{"formula": "pristine β-Si3N4(0001)", "case": "surface Si atom (bonded to 3 N, and to O of the adsorbate; 0.3 Å below the adsorbate-free surface's top heavy atom; Si-N 1.69 to 1.78 Å, Si-adsorbate O 1.68 Å) beside intact adsorbed Mo(CO)6, θ = 0.67 nm⁻²", "xc": "r2SCAN ΔSCF on r2SCAN+rVV10 geometries", "remark": "its lab check passed, but had no case like this; the surface is metastable, as it has a lower form; at best metastable, as a reacted form is lower", "E_B(Si 2p3/2) (adsorbate-free surface E_vac = 0, calibrated to one experimental line) [eV]": 107.92, "Si 2p3/2 binding energy shift relative to the substrate peak [eV]": 1.11, "initial-state Si 2p3/2 chemical shift referenced to the substrate signal [eV]": 1.12, "ΔBE_final(Si 2p3/2) vs. substrate peak [eV]": -0.01}
{"formula": "clean Co(0001)", "case": "C atom (bonded to H and 2 C, and to 2 Co of the surface; one of 2 alike) of intact adsorbed (benzene)(1,3-cyclohexadiene)ruthenium, θ = 1.19 nm⁻²", "xc": "r2SCAN on r2SCAN+rVV10 geometries", "remark": "partly dissociated, with a bond stretched by over 18%", "C Bader charge (ground state) [e]": -0.28, "QTAIM charge of C in the presence of the core hole, including the hole's charge [e]": -1.18, "change in adsorbate Bader electron population from the ground state to the core-hole state (overestimates electron transfer)": 0.91}
{"formula": "the reaction H2O* + O* → 2 OH* on Al/Rh-terminated RhAl(110) precovered with 6.9 Al(CH3) per nm²", "case": "1.01 nm² cell", "xc": "RPBE//rev-vdW-DF2", "remark": "not checked against measurements; an adsorbed state may be short-lived; the surface itself rearranges; the layer rearranges into a higher form than its reference, and a lower one may exist", "energy change of the surface reaction, each species adsorbed on its own [eV]": -0.27}
{"formula": "a shorted capacitor of wurtzite Al0.67Sc0.33N (0001) between Ir(111) electrodes", "case": "8 cation planes thick, ordered alloy with zigzag chains of the rarer cation, fcc Ir strained to fit the film, abrupt single-domain model, polarized from bottom to top, with one N moved from the film's outermost layer into the electrode at the top interface, one per 55 Å², neutral cell, planes counted from the interface that the polarization points away from", "xc": "r2SCAN+rVV10", "remark": "not checked against measurements", "shift of the local bands in cation layer 1 caused by the defect, measured from the Fermi energy [eV]": -0.04, "shift of the local bands in cation layer 2 caused by the defect, measured from the Fermi energy [eV]": -0.11, "shift of the local bands in cation layer 3 caused by the defect, measured from the Fermi energy [eV]": -0.17, "shift of the local bands in cation layer 4 caused by the defect, measured from the Fermi energy [eV]": -0.26, "shift of the local bands in cation layer 5 caused by the defect, measured from the Fermi energy [eV]": -0.39, "shift of the local bands in cation layer 6 caused by the defect, measured from the Fermi energy [eV]": -0.40}
{"formula": "Mg-doped 3C-SiC (F-43m) with 6.25% of the Si sites substituted (3.0×10²¹ cm⁻³)", "case": "periodic charge-neutral doping, pristine r2SCAN lattice constants, SOC not included", "xc": "LAK on r2SCAN geometries", "remark": "not checked against measurements; its carriers are neither clearly free nor bound; the valence band edge is ill-defined", "calculated mean energy of the lowest minority-spin impurity band in the gap above the valence band edge [eV]": 0.12, "calculated lower edge of the lowest minority-spin in-gap impurity band relative to the VBM [eV]": -0.06, "calculated upper edge of the lowest impurity band for minority spin in the forbidden gap relative to the valence-band top [eV]": 0.72, "occupancy f of the lowest minority-spin impurity band (IB) in the gap [%]": 90, "Mg contribution to the lowest impurity band within the band gap, minority-spin channel [%]": 6, "percentage of the lowest-energy minority-spin dopant-induced gap band residing on atoms next to magnesium [%]": 52}
{"formula": "hydroxylated anatase TiO2(001), with 4.7 terminal OH per nm²", "case": "Br atom (bonded to Hf, and to Ti of the surface; one of 4 alike) of intact adsorbed HfBr4, coverage 0.78 per nm²", "xc": "PBEsol ΔSCF on r2SCAN+rVV10 geometries", "remark": "its lab check passed, but had no case like this; the real surface's full reconstruction is left out", "E_B(Br 3d5/2) (adsorbate-free surface E_vac = 0, calibrated to one experimental line) [eV]": 74.14}
{"formula": "amorphous In-Zn-O with In:Zn = 1:3", "case": "Zn atom (bonded to 4 O at 1.91 to 2.01 Å), defect-free, melt-quenched sample 6", "xc": "LAK on r2SCAN geometries", "remark": "such values missed their lab check; a learned potential made the glass", "C_Q(⁶⁷Zn) [MHz]": -19.2}
{"formula": "CoSi2", "sg": "Fm-3m, #225", "case": "Pt on Co's site near Co on Si's site", "xc": "PBEsol + defect scattering theory", "remark": "not checked against measurements", "dρ_0/dc (c → 0) [μΩ cm per at.%]": 25.7}